| Compound | Symmetry | Case | Method | Remark | Work function Φ [eV] |
|---|---|---|---|---|---|
| monoclinic Nb4S2Se2Ta | #12 | (001) surface, 13.9 Å thick film | hybrid DFT (HSE06) | - | 4.16 |
| cubic CoV | #221 | (110) surface, 6.1 Å thick film | DFT-PBEsol | - | 4.54 |
| monoclinic Al2V5 | #12 | (001) surface, 19.9 Å thick film | DFT (r2SCAN) | - | 3.59 |
| TiPt2Al4 | R-3m | (11-20) surface, 10.7 Å film | HSE12s | doubtful | 4.61 |